According to PET-OMat-S (machine-learned potential), KTlGeCl6 (F-43m) has an aggregate compressional wave velocity V$_P$ of 2.233 km s⁻¹, a transverse acoustic velocity v$_T$ in polycrystalline form of 1.163 km s⁻¹ and an elastic Debye temperature θ$_D$ of 127.3 K.
According to PET-MAD-S 1.6 (machine-learned potential), AsGa$_3$In$_3$P$_3$Sb$_2$ (#8) has an aggregate compressional wave velocity V$_P$ of 4.430 km s⁻¹, a transverse acoustic velocity v$_T$ in polycrystalline form of 2.486 km s⁻¹ and an elastic Debye temperature θ$_D$ of 278.0 K.